DFT results

## Ga4Al2N3As3 (P-4m2)
WC results
remark: doubtful: it includes the strain energy of another functional's geometry
E_f: -0.3 eV atom⁻¹

## Pb2HfTiO6 (Imm2), at 12 GPa
optB86b-vdW results
computed bandgap energy: 1.4 eV

## InAlO3 (Pmn21)
hybrid DFT (HSE06) results
remark: doubtful
harmonic mean of the directional hole effective masses: 2.818 m₀

## stannite Cu2ZnGeTe4, ε = -4.5% along [110], all other strain components zero
HISS results
computed direct band gap: 0.808 eV
energy relative to the unstrained structure: 18.05 meV/atom
σ (uniaxial, tension positive): -4.956 GPa

## SrMgS2O8 (R-3)
DFT-PBEsol results
ε_s: 9

## CaCuTeF (P4/nmm)
PBEsol+SOC results
remark: without LO-TO splitting
maximum zone-center phonon frequency (no LO-TO splitting): 285 cm^-1

## ZnTe (F-43m), +0.5% uniaxial strain along [111]
hybrid DFT (HSE06) results
computed bandgap energy: 2.2 eV
observed: unstrained ZnTe (F-43m): band gap 2.2 eV (approximate)

## Ni2Ag3 (R-3m)
hybrid DFT (HSE06) results
remark: doubtful
net magnetic moment μ: 0.4 Bohr magnetons per atom